Calculated properties

Calculations on a (11$\bar{2}$0)-oriented rhombohedral B$_2$NP surface [R3m] (4.3 Å thick) with DFT-LDA yield a work function Φ of 5.73 eV.
With DFT (PBEsol), we obtain for the (0001) surface of Ni2In3 [P-3m1] (21.1 Å film) a work function Φ of 4.24 eV.
Experiment gives CuO (C2/c) a work function of 5.34 eV (photoelectric threshold of semiconductor, surface possibly not fully clean). Calculations on a (101)-oriented tetragonal CuO surface [P4$_2$/mmc] (7.5 Å thick) with DFT (PBEsol) yield a work function Φ of 5.46 eV.
Calculations on the Bi$_\text{Se}$ defect (6-fold site) in a sheet of Sb$_4$SSe$_2$Te$_3$ (site fraction 1/4) with HSE06 hybrid DFT (remark: doubtful) yield a work function Φ of 5.30 eV.
Calculations on a (110)-oriented cubic MoRuSi surface [F$\bar{4}$3m] (4.1 Å thick) with DFT (PBEsol) yield a work function Φ of 4.49 eV.
With DFT (PBEsol), we obtain for a (11$\bar{2}$0)-oriented rhombohedral In$_2$NSb surface [R3m] (7.8 Å thick) a work function Φ of 4.21 eV.
With r2SCAN+rVV10, we obtain for an atomically thin sheet of monoclinic PdTa$_2$S$_2$Se$_4$ [Cm] (2L) (remark: doubtful) a work function Φ of 5.43 eV.
Calculations on a (11$\bar{2}$0)-oriented trigonal HfTaNb$_2$N$_4$ surface [P3m1] (7.5 Å thick) with DFT (PBEsol) yield a work function Φ of 3.62 eV.
With PBE+D3(BJ), we obtain for an atomically thin sheet of monoclinic NbWS$_4$ [Cm] (1-layer) a work function Φ of 5.84 eV.
With DFT (PBE), we obtain for a (10$\bar{1}$0)-oriented hexagonal TlSe surface [P6$_3$/mmc] (13.5 Å thick) a work function Φ of 4.86 eV.
Calculations on a (11$\bar{2}$0)-oriented rhombohedral ZrVWC$_2$ surface [R3m] (6.2 Å thick) with r2SCAN meta-GGA yield a work function Φ of 3.52 eV.
Calculations on a (10$\bar{1}$0)-oriented hexagonal MgScPtSi surface [P6$_3$mc] (11.2 Å thick) with DFT (PBEsol) yield a work function Φ of 3.34 eV.
With DFT-LDA, we obtain for a (110)-oriented fluorite-type Al$_2$Cu surface [Fm$\bar{3}$m] (6.1 Å thick) a work function Φ of 4.62 eV.
Calculations on a (11$\bar{2}$0)-oriented trigonal HfZrVN$_3$ surface [P3m1] (7.9 Å thick) with DFT (PBE) (remark: doubtful) yield a work function Φ of 3.42 eV.
When Ag (Fm-3m) is measured, the work function is 4.74 eV. Calculations on a (0001)-oriented 2H-Ag surface (9.6 Å thick) with r2SCAN meta-GGA yield a work function Φ of 4.41 eV.
With vdW-DF2, we obtain for a (010)-oriented orthorhombic MoP$_2$ surface [Cmc2$_1$] (5.6 Å thick) a work function Φ of 4.94 eV.
With r2SCAN meta-GGA, we obtain for a (110)-oriented tetragonal Hf$_5$CN$_4$ surface [I4/m] (20.4 Å thick) a work function Φ of 2.47 eV.
Calculations on an atomically thin sheet of HfSn$_2$Te$_3$Se$_3$ with DFT (PBEsol) (remark: doubtful) yield a work function Φ of 5.44 eV.
With optB88-vdW, we obtain for a (10$\bar{1}$0)-oriented hexagonal HfRe$_2$ surface [P6$_3$/mmc] (9.0 Å thick) a work function Φ of 4.27 eV.
With DFT (PBEsol), we obtain for a (10$\bar{1}$0)-oriented hexagonal TaSiC$_2$ surface [P6$_3$mc] (11.1 Å thick) a work function Φ of 3.81 eV.
Calculations on a (100)-oriented monoclinic ZrTiGeSi$_3$ surface [C2] (4.3 Å thick) with DFT (PBE) yield a work function Φ of 3.95 eV.
Calculations on a (0001)-oriented hexagonal Sr$_3$CrN$_3$ surface [P6$_3$/m] (13.0 Å thick) with r2SCAN meta-GGA (remark: doubtful: a reported test of magnetic order or of stability may not show what is said of it) yield a work function Φ of 2.45 eV.
With DFT (PBE), we obtain for a (11$\bar{2}$0)-oriented trigonal InAuSb$_2$ surface [P3m1] (4.3 Å thick) a work function Φ of 4.67 eV.
Calculations on a (11$\bar{2}$0)-oriented hexagonal LuThAl$_6$ surface [P$\bar{6}$m2] (15.7 Å thick) with r2SCAN+D3(BJ)-ATM yield a work function Φ of 3.79 eV.